DFT results

InAl4P5 (Cm), Mg substituting for In, 1 in 5; DFT-PBEsol; substitution energy: 0.38 eV
HfZr5NbN7 (R3m, No. 160), neutral vacant zirconium site (site 2 of 5), 42-atom host supercell, chemical potentials taken from the elemental phases; r²SCAN+SOC (remark: doubtful: it includes the strain energy of another functional's geometry); defect formation energy: 2.42 eV
Hf5C4N (I4/m, No. 87), (001) surface, film thickness 9.2 Å; r²SCAN+SOC; DOS within ~0.2 eV of EF: 0.140 states/eV per atom
RbPO3 (P21/c), (001) surface, 12.0 Å film; DFT-PBEsol; surface energy σ: 0.22 J m⁻²